rhombohedral ZrSiC$_{2}$ [No. 160], (0001)-plane biaxial strain: +4.5% by PBE0 => calculated band gap 2.71 eV
HfZrCN [P4/mmm] by GGA-PBE => calculated band gap 0.00 eV
cubic NaAlO$_{2}$ [No. 227] by HSE06@PBE => calculated band gap 2.88 eV
Ta2AsP [Imm2] by vdW-DF-C09 => calculated band gap 0.00 eV
Pb2BiTaO6 [Fm-3m] by HSE => calculated band gap 1.56 eV
tetragonal Cs$_{2}$PdF$_{4}$ [No. 139] by GGA-PBE => calculated band gap 0.00 eV
trigonal GeSSe [No. 156], (0001) biaxial strain, ε$_{∥}$ = -2.4%, ε$_{⊥}$ = 0 by PBE+D3(BJ) => calculated band gap 0.00 eV
rutile-type CaBr$_{2}$ by HSE06@PBE => calculated band gap 5.69 eV
AlVAs2I2 [Amm2], +3% uniaxial strain along [100] by PBE+D3(BJ) => calculated band gap 0.00 eV
Hf3ZrO8 [Amm2] by LDA => calculated band gap 4.25 eV
gamma-GeTe [Pnma], -1% biaxial strain in the (001) plane by rev-vdW-DF2 => calculated band gap 0.21 eV; vs measured: unstrained GeTe (amorphous): optical gap 0.7 eV (298 K, Tauc gap)
trigonal In$_{2}$GaTe$_{2}$Se [No. 156], (0001)-plane biaxial strain: -3% by LDA => calculated band gap 0.00 eV